Calculated properties

Compound & Space group & System & Functional & Remark & Result \\
\hline
monoclinic ordered Hf$_{0.5}$Zr$_{0.25}$Ti$_{0.25}$N & P2/m & neutral hafnium-on-zirconium antisite (HfZr), 32-atom supercell & r²SCAN & - & DOS near E$_F$ (about ±0.4 eV) 0.368 states/eV per atom \\
tetragonal Ba$_2$Ti$_2$S$_5$O & I4/mmm & - & PBEsol & - & DOS near E$_F$ (about ±0.4 eV) 0.249 states/eV per atom; Hill-averaged shear modulus G$_H$ 48.89 GPa; E$_{Hill}$ 124.1 GPa; frequency of the highest optical mode at Γ in the computed cell 502.9 cm-1; polycrystalline Poisson's ratio ν (Hill average) 0.269; longitudinal wave speed c$_L$ in a polycrystal 5.836 km s⁻¹ \\
WMoGeSi3 & Amm2 & - & r²SCAN & - & DOS near E$_F$ (about ±0.4 eV) 0.117 states/eV per atom \\
Hf2CSn MAX phase & P63/mmc & N substituting for C, 12.5% N & r²SCAN & - & DOS near E$_F$ (about ±0.4 eV) 0.333 states/eV per atom \\
orthorhombic Hf$_2$NbCN$_2$ & Pmm2 & substitutional oxygen on the nitrogen site (ON) (site 3 of 4), 25% O doping & PBEsol & doubtful: the average over energy may be far from the value at the Fermi level itself, and can even change the other way & DOS near E$_F$ (about ±0.4 eV) 0.319 states/eV per atom \\
orthorhombic Ag$_5$AuIn$_2$ & C222 & - & r²SCAN & - & DOS near E$_F$ (about ±0.4 eV) 0.273 states/eV per atom \\
tetragonal NbMoAl$_6$ & P4/mmm & substitutional germanium on the aluminum site (GeAl) (next to 8 Al and 4 Mo), 1 in every 24 substituted & r²SCAN & - & DOS near E$_F$ (about ±0.4 eV) 0.360 states/eV per atom \\
rhombohedral Zr$_3$Ta$_2$C$_5$ & R-3m & - & PBE & - & DOS near E$_F$ (about ±0.4 eV) 0.266 states/eV per atom \\
tetragonal RuCuAl$_4$ & P4/mmm & neutral interstitial carbon atom (C$_{i}$), 24-atom supercell & PBE & - & DOS near E$_F$ (about ±0.4 eV) 0.337 states/eV per atom \\
hexagonal Ti$_2$GaAs$_3$ & P-6m2 & - & r2SCAN+rVV10 & - & DOS near E$_F$ (about ±0.4 eV) 0.409 states/eV per atom \\
TaMoS4 & P-6m2 & - & optB86b-vdW & - & DOS near E$_F$ (about ±0.4 eV) 0.332 states/eV per atom \\
monoclinic InAl$_5$ & P2/m & - & PBEsol & - & DOS near E$_F$ (about ±0.4 eV) 0.383 states/eV per atom \\
211 MAX phase Nb$_2$CAl & - & - & r²SCAN & - & DOS near E$_F$ (about ±0.4 eV) 0.338 states/eV per atom \\
tetragonal Si$_2$GeC & P-4m2 & - & r²SCAN & - & DOS near E$_F$ (about ±0.4 eV) 0.152 states/eV per atom \\
Cd2AsBr & P3m1 & neutral antisite As on the Cd sublattice (4-fold site), periodic cell with 36 atoms & PBEsol & - & DOS near E$_F$ (about ±0.4 eV) 0.162 states/eV per atom \\
trigonal ordered InP$_{0.5}$Sb$_{0.5}$ & P3m1 & substitutional mercury on the indium site (HgIn) (next to 3 P and 1 Sb), 1 in every 18 substituted & PBE & - & DOS near E$_F$ (about ±0.4 eV) 0.107 states/eV per atom \\
orthorhombic Sn$_2$Si$_2$CGe$_3$ & Pmm2 & substitutional gallium on the tin site (GaSn) (next to 2 C), 12.5% Ga doping & PBEsol & doubtful: the cell isn't fully relaxed & DOS near E$_F$ (about ±0.4 eV) 0.179 states/eV per atom \\
monoclinic AuCr$_2$GaO$_4$ & C2/m & -1% biaxial strain in the (001) plane, indexed on the ordered cell & r²SCAN & not the ground state & DOS near E$_F$ (about ±0.4 eV) 0.127 states/eV per atom; degree of spin polarisation around E$_F$ 19.37 %; maximum spin magnetic moment on a single atom 2.362 μB \\
cubic LuCu$_5$ & - & substitutional zinc on the copper site (ZnCu) (16-fold site), 1 in every 20 substituted & PBE & - & DOS near E$_F$ (about ±0.4 eV) 0.482 states/eV per atom \\
rhombohedral ordered In$_{0.5}$Al$_{0.5}$P$_{0.5}$Sb$_{0.5}$ & R3m & neutral aluminum-on-indium antisite (AlIn), 28-atom supercell & LDA & - & DOS near E$_F$ (about ±0.4 eV) 0.088 states/eV per atom \\
orthorhombic NbW$_3$Se$_8$ & Pmm2 & neutral selenium-site vacancy (VSe) (site 4 of 4), 24-atom supercell & LDA & doubtful: the average over energy may be far from the value at the Fermi level itself, and can even change the other way & DOS near E$_F$ (about ±0.4 eV) 0.184 states/eV per atom \\
hexagonal IrRhPt$_6$ & P-6m2 & neutral platinum-site vacancy (VPt) (site 1 of 2), 24-atom supercell & PBE & doubtful: the cells may differ in a second way, such as a distortion that only some of them made, so their differences needn't come from the stated change & DOS near E$_F$ (about ±0.4 eV) 1.210 states/eV per atom \\
hexagonal MgAl$_3$B$_8$ & P6/mmm & substitutional lead on the magnesium site (PbMg), 1 in every 4 substituted & optB86b-vdW & doubtful: the k-mesh, or the interpolation on it, may be too coarse & DOS near E$_F$ (about ±0.4 eV) 0.128 states/eV per atom \\
rhombohedral WTiC$_2$ & R-3m & neutral tungsten-site vacancy (VW), 28-atom supercell & LDA & - & DOS near E$_F$ (about ±0.4 eV) 0.310 states/eV per atom \\